Computed values

Formula & Case & Method & Remark & Result \\
\hline
an O vacancy with added N near the interface of amorphous SiO2 on amorphous InGaZnO4 (model 2) & 3.2 Å into the amorphous InGaZnO4 from interface 1 & TASK & one site in one model; the same calculation in HSE06 missed its lab check & +1/-1 CTL referenced to the VBM of amorphous InGaZnO$_{4}$ 0.15 eV \\
W substituting for Ga, with H added, near the a-Al$_{2}$O$_{3}$/a-InGaZnO$_{4}$ interface & 0.5 Å into the a-InGaZnO$_{4}$ from interface 1 & TASK & one site in one model; one charge is only metastable; the glass itself may hold the carrier; the passivant doesn't stay bonded at the defect; includes a wider rearrangement of the stack; the same calculation in HSE06 missed its lab check & +4/+3 CTL referenced to the VBM of amorphous InGaZnO$_{4}$ 3.38 eV \\